Calculated properties

Compound & Symmetry & System & Method & Remark & Result \\
\hline
orthorhombic LaFe₂PN & Cmcm & - & DFT-r2SCAN & - & density of states within about 0.4 eV of the Fermi level 0.738 states/eV per atom \\
PbSnSTe & Cm & - & HISS & - & calculated smallest direct gap 0.921 eV; hole mass (harmonic mean over directions) 0.187 m_e \\
orthorhombic Li₄CaSc₃ & Cmmm & - & DFT-HSE06 & - & volume 23.4 Å³/atom \\
orthorhombic ordered Sn₀.₅Ge₀.₅ & Pmma & (001) surface plane, H-terminated 18.5 Å slab & rSCAN & doubtful: it includes the strain energy of another functional's geometry & surface energy relative to the bulk and H2 molecules 0.795 J/m² \\
tetragonal BaYIn₂ & P4/mmm & neutral Va_Ba, calculated in a cell of 32 atoms & OFR2 & - & density of states within about 0.4 eV of the Fermi level 0.653 states/eV per atom \\
trigonal Sn₃P₂Se₆ & P3̄ & - & DFT-PBEsol & - & elastic constant C44 17.96 GPa; Poisson's ratio (Hill average) 0.381; longitudinal speed of sound in a polycrystal 3.159 km/s; transverse speed of sound in a polycrystal 1.387 km/s; elastic Debye temperature 156.5 K \\
rhombohedral SnGe₃Pb₅C & R3m & - & DFT-HSE06 & - & calculated band gap 0.00 eV \\
Ag₈Cu & - & (100) film, around 9 Å thick, {731} surface in the parent cubic setting & BEEF-vdW & - & work function 4.37 eV \\
Y3AuZn2 & P4/mmm & - & DFT-PBEsol & - & energy of formation -0.53 eV/atom \\
hexagonal Hf₆GaP₂ & P6̄2m & (101̄0) surface plane, thickness t = 18.5 Å & DFT-PBEsol & - & surface energy 2.03 J/m2 \\
trigonal ScGaAl₄N₆ & P3m1 & O_N (site 2 of 6), on 1 of 24 sublattice sites & TPSS & doubtful: the moment doesn't fit the electron count, so bands are partly filled on this k-mesh & net spin moment of the cell 0.875 μB; largest spin moment on one atom 0.148 μB \\
ZrPd5Ag2 & I4/mmm & neutral Pd-on-Ag antisite, 32-atom cell, from the pure elements & DFT-PBEsol & - & defect formation energy -0.11 eV \\
rhombohedral MgCo₄Ga₃ & R3̄m & (112̄0) surface plane, thickness t = 4.0 Å & DFT-HSE06 & - & density of states within about 0.2 eV of the Fermi level 0.241 states/eV per atom; spin polarisation near the Fermi level 15.37 %; largest spin moment on one atom 1.960 μB \\
Ti3Cu & P4/mmm & - & optB88-vdW & doubtful: the average over energy may be far from the value at the Fermi level itself, and can even change the other way & density of states within about 0.4 eV of the Fermi level 1.047 states/eV per atom \\
tetragonal Fe₂PtPd & P4/mmm & - & DFT-PBEsol & - & transverse speed of sound in a polycrystal 2.825 km/s; elastic Debye temperature 396.1 K \\
Y6Sn3N2 & I4/mmm & - & DFT-PBEsol & - & volume 24.1 Å³/atom \\